crystal; system; theory; remark; log10 of the uptake rate on Ru(0001) over that on SiO2 (150 °C)
pair of bare Ru(0001) and, as its reference, amorphous SiO2 with 4.1 OH/nm²; "initial uptake of tricarbonyl(trimethylenemethane)ruthenium after the inhibitor thiophene (100 Pa; a layer with a one-molecule gap in each cell wherever it stays), precursor at 10 Pa"; transition-state theory on rev-vdW-DF2//r²SCAN+rVV10 (no better than guessing on published processes); "this method missed its lab check on sticking probabilities; first steps on ideal surfaces, not a film's selectivity; one patch of a glass that a learned potential made; the reference surface relaxed to a lower form; the slab has a lower form; this approach missed its lab check on selectivity; uptake on Ru(0001) is rough"; 7.1